Simulation summary

tetragonal O₃SrTi (I4/mcm), Ni substitutional on Ti, charge -2, spin 1, about C4h symmetry, nucleus: Ni with 6 O at 2.04 Å, part of the defect and with the most spin / DD-PBE0 on HSE06 geometries (remark: not checked against measurements; some of the distortion may be the host's own) / quadrupole coupling eQVzz/h of ⁶¹Ni: -0.01 MHz
hafnon (HfO₄Si), Ni substitutional on Hf, charge -1, spin 3/2, about Cs symmetry, nucleus: Ni with 6 O at 1.99 to 2.13 Å, part of the defect and with the most spin / r2SCAN on HSE06 geometries (remark: not checked against measurements) / quadrupole coupling eQVzz/h of ⁶¹Ni: -60.0 MHz